First-principles data

rev-vdW-DF2 predicts that SiF$_2$N(CH$_3$)$_2$* dissociation to N(CH$_3$)$_2$* and SiF$_2$* on the mixed Ni/Si termination of NiSi(010) (b < a < c setting) has a d$_{TS}$(N-Si), breaking bond of 2.46 Å, an imaginary frequency of the transition state (magnitude, rigid slab) of 162 cm^-1, a q$_{Bader}$(ads) at the TS of -0.68 e and a ΔZPE‡ (forward) of -0.05 eV. rev-vdW-DF2 predicts that the reaction SiH2N(CH3)2* → N(CH3)2* + SiH2* on Co/Si-terminated CoSi2(110) (remark: the saddle has no imaginary mode on a rigid slab; the barrier may be too low, as DFT didn't follow the whole path) has a d$_{TS}$(N-Si), breaking bond of 3.12 Å, a q$_{Bader}$(ads) at the TS of -0.49 e and a ΔZPE‡ (forward) of -0.08 eV.